RuCp2 adsorbed on Al-terminated RuAl(100) precovered with 14.9 Al per nm², 1.61 nm² cell
functional: rev-vdW-DF2
remark: the layer is metastable
shortest bond from adsorbate Ru to surface Al: 2.52 Å
longest Ru-C bond length within the adsorbate: 2.34 Å
longest C-C bond length within the adsorbate: 1.47 Å

(100) face of bare copper, ordered monolayer of the carboxylic acid C19H38O2 (R-COOH → RCOO* + ½ H2, R = octadecyl)
functional: BEEF-vdW on rev-vdW-DF2 geometries
remark: this kind of calculation missed its lab check
packing density with the lowest energy per molecule (out of 3.94, 4.51 and 5.26): 4.51 molecules/nm²

aqueous cleavage of the Si-H bond of Si(OSiH3)3-H (a cluster model of silicon's native oxide) by water (helped by F⁻), 3 further explicit waters, etchant at 1 mol/L, associative path
functional: ωB97M-V/SMD//B3LYP-D4
remark: this method missed its lab check
Gibbs energy of the reactant complex relative to the separated reactants (25 °C): 40.6 kJ/mol
Gibbs energy of the first transition state relative to the separated reactants (Si-O forms and H transfer, 25 °C): 66.5 kJ/mol
Gibbs energy of the intermediate relative to the separated reactants (adduct, 25 °C): 59.7 kJ/mol
Gibbs energy of the second transition state relative to the separated reactants (Si-H breaks and H transfer, 25 °C): 92.2 kJ/mol
Gibbs energy of the product complex relative to the separated reactants (25 °C): -65.7 kJ/mol

gas-phase ion-pair formation e⁻ + Mo(NtBu)2Br2 → Mo(NtBu)Br2⁻ + NtBu⁺ (rearranged) + e⁻
functional: ωB97M-V//ωB97X-D3(BJ)
remark: not checked against measurements; the double hybrid and the other functionals disagree; a ground state's spin is unsure
thermochemical threshold energy at 0 K: 8.49 eV

amorphous WO<sub>3</sub> with 4.1 OH/nm² (model of the native oxide on W), tricarbonyl(trimethylenemethane)ruthenium adsorbed on a full inhibitor layer of trimethoxy(propyl)silane (bound by Si(nPr)(OMe)3 + H* → SiC5H13O2* + CH4O; 2.0 per nm²), 1.46 nm² cell
functional: transition-state theory on r²SCAN+rVV10
remark: not checked against measurements; one patch of a glass that a learned potential made; with estimated vibrations
log10 of the rate constant of molecular desorption in s⁻¹ (150 °C): 12.3

bare molybdenum(110), HfCl4 adsorbed on a full inhibitor layer of trimethoxy(propyl)silane (bound by Si(nPr)(OMe)3 → SiC5H13O2* + CH2O* + ½ H2; 2.0 per nm²), less one molecule per cell,, 1.54 nm² cell, gas at 10 Pa
functional: transition-state theory on r²SCAN+rVV10
remark: not checked against measurements; it binds more strongly between the inhibitors; with estimated vibrations
log10 of the equilibrium fractional coverage by the intact molecule, ignoring reactions (250 °C): 0.0

Si(100)-(2×1) surface made up of H–Si–Si–NH<sub>2</sub> dimers with all NH<sub>2</sub> groups on one side of the row, band of the Mo-N stretch of NH bonded to Mo and Si (mixed with the Si-N stretch of NH bonded to Mo and Si; one mode per cell) at the reacting site after the step N-H* + MoO2Cl2 → N-MoO2Cl* + HCl, 1.2 nm² cell
functional: PBEsol
remark: not checked against measurements; the product may have lower forms; rough, from few k-points
infrared intensity (per cell, summed over both in-plane directions): 330 km/mol

MgPd<sub>5</sub>P (No. 123)
functional: r2SCAN
remark: not checked against measurements
product ρλ of resistivity and mean free path (constant mean free path, along a): 21.7 ×10⁻¹⁶ Ω m²
product ρλ of resistivity and mean free path (constant mean free path, along c): 13.9 ×10⁻¹⁶ Ω m²
product ρλ of resistivity and mean free path (constant mean free path, averaged over directions): 18.3 ×10⁻¹⁶ Ω m²